Q: What does harmonic transition-state theory on optB88-vdW//rev-vdW-DF2 give for breakdown of Mo(CO)2* into Mo(CO)* and CO* on an Mo(321) surface carrying a preadsorbed N layer of 10.8 atoms per nm² (surface cell area 1.11 nm²) (remark: the same calculation in rev-vdW-DF2 missed its lab check on clean surfaces' barriers; the surface itself rearranges; the layer rearranges into a higher form than its reference, and a lower one may exist; the layer has a lower arrangement that the search missed; the search may have missed a lower arrangement of the layer; only an estimate, as no saddle converged)?
A: The log10 kf(200 °C) in s⁻¹ is 4.6, the log10 kf(300 °C) in s⁻¹ is 5.9 and the log10 kf(400 °C) in s⁻¹ is 6.9.

Q: What does harmonic transition-state theory on RPBE//rev-vdW-DF2 give for the reaction Rh(cyclo[CH2CHCHCHCHCH])(EtCp)* → Rh(EtCp)* + cyclo[CH2CHCHCHCHCH]* on Rh(211) (remark: a bond is so stretched that an adsorbate may be little more than its pieces)?
A: The log10 kf(200 °C) in s⁻¹ is 10.7, the log10 kf(300 °C) in s⁻¹ is 11.1 and the log10 kf(400 °C) in s⁻¹ is 11.4.

Q: What does harmonic transition-state theory on rev-vdW-DF2 give for O2* → 2 O* on EtCp/Ru(0001) at 1.9 EtCp nm⁻² (surface cell area 1.59 nm²) (remark: this method missed its lab check on clean surfaces' barriers; an adsorbed state may be short-lived; no saddle, as the path falls straight to the products)?
A: The log10 kf(200 °C) in s⁻¹ is 13.0, the log10 kf(300 °C) in s⁻¹ is 13.1 and the log10 kf(400 °C) in s⁻¹ is 13.1.

Q: What does harmonic transition-state theory on rev-vdW-DF2 give for the reaction NH2* + O* → NH* + OH* on Ir(111) (remark: this method missed its lab check on barriers)?
A: The log10 of the forward rate constant in site⁻¹ s⁻¹ at 200 °C and unit coverages is 3.0, the log10 of the forward rate constant in site⁻¹ s⁻¹ at 300 °C and unit coverages is 4.8, the log10 of the forward rate constant in site⁻¹ s⁻¹ at 400 °C and unit coverages is 6.0 and the log10 of the backward rate constant in site⁻¹ s⁻¹ at 300 °C and unit coverages is 4.7.

Q: What does harmonic transition-state theory on r2SCAN+rVV10//rev-vdW-DF2 give for the reaction CH3I* → CH3* + I* on Cu(111) (remark: the same calculation in rev-vdW-DF2 missed its lab check on barriers)?
A: The log10 kf(200 °C) in s⁻¹ is 8.4, the log10 kf(300 °C) in s⁻¹ is 9.1, the log10 kf(400 °C) in s⁻¹ is 9.7, the log10 of the backward rate constant in site⁻¹ s⁻¹ at 300 °C and unit coverages is -2.2 and the common logarithm of the reaction probability per molecule striking the surface from the gas at 300 °C is -0.1.

Q: What does harmonic transition-state theory on r2SCAN+rVV10//rev-vdW-DF2 give for the reaction Co(iPr-amd)2* → Co(iPr-amd)* + iPr-amd* on Co/Si-terminated CoSi(100) (iPr-amd: N,N'-diisopropylacetamidinate) (remark: the same calculation in rev-vdW-DF2 missed its lab check on barriers; the energy of spin polarization is rev-vdW-DF2's; close to its periodic image, so may depend on the cell's size; may be off by tenths of an eV, from the treatment of spin; may be bound too weakly, as this method favours another spin; the barrier may be far too high, as the path may not begin at the reactant's lowest pose; only an estimate, as no saddle converged; the slab's lower magnetic state isn't used)?
A: The log10 kf(200 °C) in s⁻¹ is -3.3, the log10 kf(300 °C) in s⁻¹ is -0.5 and the log10 kf(400 °C) in s⁻¹ is 1.5.

Task: estimate the harmonic transition-state theory on optB88-vdW//rev-vdW-DF2 result for chlorine transfer from adsorbed SiCl2 to the Si-terminated (10-11) surface of hexagonal MoSi2 to form adsorbed SiCl (remark: the same calculation in rev-vdW-DF2 missed its lab check on barriers; the saddle has no imaginary mode on a rigid slab; the surface itself rearranges).
Answer: log10 kf(200 °C) in s⁻¹ 9.8, log10 kf(300 °C) in s⁻¹ 10.2, log10 kf(400 °C) in s⁻¹ 10.4, log10 of the backward rate constant in site⁻¹ s⁻¹ at 300 °C and unit coverages 7.2 and common logarithm of the reaction probability per molecule striking the surface from the gas at 300 °C 0.0